Calculated properties

- T2-phase Ta₅GeB₂, point defect V_{Ge}[0], germanium chemical potential at its upper limit: r²SCAN net magnetic moment change Δμ 0.0 μB
- Rb₃Mn₂Cl₇ (I4/mmm), point defect V_{Cl}[0], 8g site at (0, 0.5, 0.09), under Cl-rich conditions: r2SCAN+U+rVV10 net magnetic moment change Δμ 1 μB